Simulation summary

DFT (LDA) predicts that trigonal PbNi$_{2}$Br$_{6}$ (space group P-31m) has an elastic stiffness coefficient c$_{33}$ of 31.32 GPa, an elastic stiffness coefficient c$_{44}$ of 1.62 GPa and a Poisson's ratio (Hill) of 0.378.
DFT-PBEsol predicts that tetragonal Pt$_{2}$Ni$_{2}$AgRu$_{3}$ (space group I4mm) has a density of electronic states g(E) within roughly 0.2 eV on either side of the Fermi level of 1.519 states/eV per atom.
HSE12 gives Li₂MgSiTe₄ (space group I4̄) a calculated VBM–CBM gap of 2.88 eV.
DFT-HSE06 predicts that hexagonal SrLiSn (space group P-6m2) has a calculated VBM–CBM gap of 0.00 eV.
DFT-PBEsol predicts that tetragonal Co$_{4}$Au$_{5}$In (space group P4/mmm) has a ρ of 14.90 g/cc, a ⟨d$_{NN}$⟩ of 2.670 Å, an a-axis lattice constant of 2.894 Å, a c-axis lattice parameter of 17.77 Å and a mean Au-site bond distance (CN = 12) of 2.774 Å.
DFT-PBEsol predicts that tetragonal Ca$_{2}$VO$_{4}$ (space group I-42d) (FM) has a max. atomic spin moment m$_{s}$ of 0.853 μB.
DFT-r2SCAN gives tetragonal Hf$_{5}$Zn$_{4}$Al (space group P4/mmm) a bulk modulus B of 124 GPa.
PBEsol+SOC predicts that tetragonal USn$_{3}$ (space group P4/mmm) ((110) in-plane biaxial strain of +4.5%) has a magnetization M of 0.00 μB/atom.
PET-MAD-S 1.6 (machine-learned potential) predicts that Rb2NaLaF6 (space group I4/m) has a formation energy of -3.54 eV/atom.
DFT-r2SCAN gives orthorhombic SnSi$_{2}$O$_{6}$ (space group C222) (under an applied pressure of 5 GPa) a mean atomic volume of 15.2 Å^3/atom.
MS1 gives orthorhombic ScPtAuCu (space group Pmmm) ((001) in-plane biaxial strain of +2.25%) a mean atomic volume of 15.9 Å^3/atom.
WC predicts that HfFeAs (space group P-62m) (remark: not the ground state) has a magnetization M of 0.35 μB/atom.
rVV10 gives phenanthrene (C$_{14}$H$_{10}$) (under an applied pressure of 4 GPa) (remark: doubtful: the cell isn't fully relaxed) a lowest zone-centre optic mode frequency (negative when imaginary) of 50.37 1/cm.
SCAN gives RuAgF6 (space group R-3) (+2.4% uniaxial strain along [0001]) (remark: doubtful: the run may have ended in a false, metastable or unconverged electronic or spin state) a magnetization M of 0.06 μB/atom.
DFT-HSE06 gives cubic Rb$_{3}$CrTe$_{4}$ (space group I-43m) ((001) in-plane biaxial strain of -1%) a magnetization M of 0.12 μB/atom.
DFT-HSE06 gives cubic NbCoNiAl (space group F-43m) ((001) in-plane biaxial strain of -1.5%) a density of electronic states g(E) within roughly 0.2 eV on either side of the Fermi level of 0.332 states/eV per atom, a spin polarisation in the vicinity of the Fermi level of -13.26 % and a max. atomic spin moment m$_{s}$ of 1.660 μB.
SevenNet-l3i5 (machine-learned potential) gives rhombohedral SrAl$_{2}$PbO$_{6}$ (space group R32) a lowest zone-centre optic mode frequency (negative when imaginary) of -139.6 1/cm.
AM05 gives tetragonal Sc$_{5}$Co$_{4}$Cu (space group P4/mmm) a density of electronic states g(E) within roughly 0.2 eV on either side of the Fermi level of 0.513 states/eV per atom.
PBEsol+DMFT predicts that cubic NiSe$_{2}$ (space group Pa-3) has a largest persistent d-electron local moment in the paramagnet of 0.225 μB, a max. d-shell μ$_{inst}$ of 1.080 μB and a quasiparticle mass enhancement factor m*/m$_{b}$ of 1.426.
BLYP predicts that tetragonal Y$_{2}$AuPd$_{3}$ (space group P4mm) (uniaxial [100] strain of +1.5%) has a calculated VBM–CBM gap of 0.00 eV.
r2SCAN+D3(BJ) predicts that C4H12Br4FeP (space group F-43m) (+1% biaxial strain in the (001) plane) has a magnetization M of 0.23 μB/atom.
DFT-HSE06 predicts that tetragonal NaCu$_{2}$SbS$_{4}$ (space group I-42m) (remark: doubtful: it includes the strain energy of another functional's geometry) has a formation energy of -0.47 eV/atom.
DFT-r2SCAN gives monoclinic CuSn$_{2}$Sb$_{3}$ (space group Cc) a mean atomic volume of 31.7 Å^3/atom.
DFT-PBEsol predicts that monoclinic CoNi$_{2}$ (space group C2/m) (uniaxial [010] strain of -1%) has a mean atomic volume of 10.3 Å^3/atom.